crystal & case & method & remark & Rice-Wang change in the work of separation per solute atom (negative if embrittling) (solute left where the cleavage finds it) [eV] \\
\hline
H interstitial at the Σ11 (113)/[1-10] symmetric tilt GB in NiSi2 (fluorite structure) & A = 0.72 nm² per solute & DFT-PBEsol & not checked against measurements & -0.27 \\